Computed values

r²SCAN run on TiTcGe (P-62m), (30-32) face finished: surface energy = 2.27 J/m2
r²SCAN run on Ti4TaC3N2 (I4/mmm), (0 0 1) face finished: surface energy = 1.42 J/m2
r2SCAN+rVV10 run on Sm2SiO4(SeO4) (P-1), (1-20) surface finished: surface energy = 0.81 J/m2
r2SCAN+rVV10 run on Ba10V6O25 (P-6), (10-12) face finished: surface energy = 0.74 J/m2
r²SCAN run on ScNbFeAl3 (R-3m), (11-20) face finished: surface energy = 1.91 J/m2
GGA-PBEsol run on AcRu2Ge2 (I4/mmm), (1 0 3) face finished: surface energy = 1.51 J/m2
r²SCAN run on CdGeO3 perovskite (Pnma), (1 0 0) face finished: surface energy = 1.07 J/m2
r²SCAN run on AgInSn2Se2S4 (I4_1/amd), (0 0 1) face finished: surface energy = 0.25 J/m2
r2SCAN+rVV10 run on NbSe2 (P-62c), (0001) surface finished: surface energy = 0.15 J/m2
r²SCAN run on tetragonal BaNi2As2 (I4/mmm), (102) surface, no spin finished: surface energy = 0.69 J/m2
r2SCAN+rVV10 run on Ge28Sb3 (R3m), (0001) face finished: surface energy = 1.16 J/m2
r²SCAN run on PtCu2Ag5 (P4/mmm), (001) surface finished: surface energy = 1.12 J/m2
r2SCAN+rVV10 run on SnGe3(SeO3)8 (P2_1/c), (0 0 1) face finished: surface energy = 0.96 J/m2
r²SCAN run on Os2VGa (Fm-3m), (1 1 0) face finished: surface energy = 2.69 J/m2
r²SCAN run on pyrite-type IrSe2, (2 1 0) face finished: surface energy = 0.51 J/m2
r²SCAN run on LiFeO2 (C2/m), (1 0 3) face finished: surface energy = 1.11 J/m2
r²SCAN run on NiPtZn2 (P4/mmm), (1 1 0) face, without spin polarization finished: surface energy = 1.78 J/m2
r2SCAN+rVV10 run on AgCu9Be5Si5Te20 (I-4), (1 2 1) face finished: surface energy = 0.56 J/m2
r²SCAN run on BeRh2O4 (Pnma), (0 1 1) face (remark: may be polar) finished: surface energy = 1.99 J/m2
GGA-PBEsol run on La2AcS4 (Cmcm), (1 3 1) face finished: surface energy = 0.68 J/m2
r2SCAN+rVV10 run on Cd3ZnTe4 (Pmn2_1), (0 1 0) face finished: surface energy = 0.34 J/m2
r²SCAN run on CoNbO4 (I41md), (110) surface, no spin finished: surface energy = 1.27 J/m2
r²SCAN run on Fe2GeB2 (Cmmm), (0 6 1) face finished: surface energy = 0.69 J/m2
r²SCAN run on HfNbC2 (R-3m), (10-14) face finished: surface energy = 1.67 J/m2